According to GGA-PBEsol, Cd3ZnSe2Te2 in Cmm2 has a mean electron mass of 0.05 m_e.
According to PBE+D3(BJ), CsRb3As4O8 in Pm (remark: doubtful: the k-points may have missed a band edge, or a crossing of bands) has a mean electron mass of 2.99 m_e.
At the RPBE level, NbV$_3$O$_{10}$ in Amm2, orthorhombic (remark: doubtful) shows a mean electron mass of 1.50 m_e.
At the GGA-PBEsol level, Zn$_2$Cd$_3$S$_3$TeSe in P1, triclinic shows a mean electron mass of 0.10 m_e.